DFT results

crystal; space group; case; experimental value; functional; remark; result
cubic aluminium nitride; F-43m; -3% uniaxial strain along [110], other dimensions held; "unstrained AlN (wurtzite, P63mc): refractive index = 2.15 (300 K, infrared); unstrained AlN (zinc blende, F-43m): electronic permittivity = 4.2"; DFT-r2SCAN; -; "lowest optical phonon at the zone centre (negative if imaginary) 679.7 cm⁻¹; mean electronic relative permittivity 4.218; long-wavelength refractive index (mean over directions) 2.054"
NiCuAg3; Cm; at 8 GPa; -; DFT-PBEsol; without LO-TO splitting; highest zone-center phonon frequency 228 cm-1
SnNI; P4/nmm; -; -; r²SCAN+D3(BJ); -; lowest optical phonon at the zone centre (negative if imaginary) -67.05 cm⁻¹
In2BiSbTe6; Cm; +2.25% shear strain between [100] and [010]; -; r²SCAN+D3(BJ); without LO-TO splitting; highest zone-center phonon frequency 169 cm-1
W2GeSi3; P4/nmm; -; -; PET-OMAD-S (machine-learned potential); -; bulk modulus 208 GPa
Ga2Zn2CaBa; P-3m1; -; -; r²SCAN+SOC; -; density of states within about 0.2 eV of the Fermi level 0.398 states/eV per atom
PdIrTi6; I4/mmm; -; -; rVV10; -; formation energy -0.41 eV/atom
AlGa3NAs3; Pmm2; -; -; DFT-PBEsol; -; volume 19.4 Å³/atom
GaFrO2; I-42d; -; -; DFT-PBEsol; -; bulk modulus 74 GPa
Si2CGe; Pmm2; -2.25% uniaxial strain along [010]; -; DFT-r2SCAN; -; volume 15.3 Å³/atom
GdKTe2; R-3m; +1.6% uniaxial strain along [0001], other dimensions held; -; DFT-HSE06; -; lowest optical phonon at the zone centre (negative if imaginary) 79.85 cm⁻¹
Zn2CdMgBa2Se6; C2/m; +1.6% biaxial strain in the (010) plane; -; DFT-r2SCAN; -; "lattice constant a 14.28 Å; lattice constant b 4.118 Å; lattice constant c 10.87 Å; density 5.286 g/cm³; mean distance to the nearest neighbour 2.663 Å; shortest distance from Zn to its first shell of neighbours 2.438 Å"
ZnHgTe2; I-42d; at 3 GPa; -; DFT-HSE06; -; change in volume -5.763 %
HgNaRb2F6; Fm-3m; -; -; DFT-HSE06; without LO-TO splitting; highest zone-center phonon frequency 445 cm-1
Cu2Hf; P6/mmm; -; -; DFT-HSE06; -; "density of states within about 0.2 eV of the Fermi level 0.356 states/eV per atom; mean Fermi velocity 5.670 10⁵ m/s"
TiTaB4; Pmma; 2 + 2 superlattice; -; AM05+SOC; -; calculated band gap 0.00 eV
Sb2B3P4As; R3m; on the lattice of Al2B3P4As; -; r²SCAN+D3(BJ); -; density of states within about 0.2 eV of the Fermi level 0.197 states/eV per atom
CdNaRbO2; C2/m; -; -; DFT-r2SCAN; -; "density 4.561 g/cm³; mean distance to the nearest neighbour 2.292 Å; lattice constant a 12.12 Å; lattice constant b 3.862 Å; lattice constant c 8.005 Å; β of the conventional cell 100.8 °"
Mg2Si2PSbAs2; C2; -1.5% biaxial strain in the (001) plane; -; DFT-r2SCAN; -; "energy relative to the unstrained cell 3.881 meV/atom; mean in-plane stress, positive in tension -1.725 GPa"
AuGeAs; P3m1; -; -; DFT-PBEsol; -; formation energy 0.06 eV/atom
CrSc2N3; I4/mmm; on the lattice of Sc2TiN3; -; DFT-r2SCAN; -; "mean distance to the nearest neighbour 2.134 Å; mean distance from the Cr site to its 6 nearest neighbours 2.178 Å"
PbZrO4; I41/a; -; -; AM05; -; mean electron effective mass 0.38 m_e
PbZnCu2Se4; I-42m; -; -; DFT-PBEsol; -; formation energy -0.29 eV/atom
ZrGeO4; Cmmm; -; -; vdW-DF-cx; -; formation energy -2.58 eV/atom
GaIn2B6; R-3m; -; -; DFT-PBEsol; -; density of states within about 0.2 eV of the Fermi level 0.250 states/eV per atom
Cd2ZnSeTe2; I-4m2; -; -; DFT-r2SCAN; -; mean electron effective mass 0.10 m_e
TeO2F2; P4/mmm; -; -; rVV10; -; volume 18.9 Å³/atom
Mg4GeSn; R-3m; -; -; DFT-r2SCAN; -; volume 23.5 Å³/atom
SnCuNb4; I422; -; -; DFT-HSE06; -; formation energy 0.05 eV/atom
CdCu2SiSeTe3; Cm; -; -; DFT (LDA); -; bulk modulus 63 GPa
ZrCo2P2; P-3m1; at 4.5 GPa; -; DFT-r2SCAN; without LO-TO splitting; highest zone-center phonon frequency 422 cm-1
MgIn2SiO6; R-3; -; -; DFT (LDA); -; "elastic constant C33 286.2 GPa; elastic constant C44 84.77 GPa; highest zone-centre vibration of the computed cell 739.6 cm⁻¹; Poisson's ratio (Hill average) 0.252; longitudinal speed of sound in a polycrystal 6.834 km/s; transverse speed of sound in a polycrystal 3.935 km/s"